According to DFT (r2SCAN), a Ga atom (bonded to 4 O; 3.27 Å from the defect) at an O vacancy holding one H (charge +1; as H on metal; the missing O was bonded to 3 In and 1 Zn; nearest metals Zn at 1.8 Å, In at 2.2 Å, In at 2.3 Å, In at 2.5 Å and Zn at 3.0 Å) in InGaZnO<sub>4</sub> in the amorphous state (remark: not checked against measurements; a learned potential made the glass; without the cell's charged background, about 0.2 eV higher per unit of positive charge; with the core hole its sign may differ) has an initial-state Ga 1s core-level binding energy shift relative to the Ga average in the defect-free film of 0.08 eV and an initial-state contribution to the Ga 1s binding energy shift, referenced to the same atom with no defect present of 0.08 eV.